Computed values

| compound | symmetry | system | functional | m_e* [m_0] |
|---|---|---|---|---|
| CuCdAlS3 | C2221 | - | r²SCAN, without spin-orbit coupling, over all directions | 0.22 |
| CdAlSbS | Cc | - | r²SCAN+rVV10, without spin-orbit coupling, over all directions | 0.14 |
| γ-lead tetragermanate | - | - | r²SCAN, without spin-orbit coupling, over all directions | 2.18 |
| Ti3SnO8 | Immm | - | HSE06 with spin-orbit coupling where it matters, over all directions | 0.95 |
| nadorite (PbSbO2Cl) | - | - | r²SCAN+rVV10 | 0.33 |
| BaSc2S4 | Pnma | - | r²SCAN, without spin-orbit coupling, over all directions | 0.62 |
| PtSi3P2 | P1 | carriers: electrons | HSE06 with spin-orbit coupling where it matters, over all directions | 0.26 |
| tristrontium tungstate | R-3 | - | r²SCAN+rVV10 | 1.56 |
| Sc4C3 | I-43d | - | r²SCAN, without spin-orbit coupling, over all directions | 0.38 |
| wolframite InTaO4 | P2/c | - | HSE06 with spin-orbit coupling where it matters, over all directions | 1.09 |
| GaSiO3 | C2/c | - | r²SCAN+rVV10 | 1.84 |
| perovskite strontium tantalum oxynitride | I4/mcm | - | HSE06 with spin-orbit coupling where it matters, over all directions | 0.43 |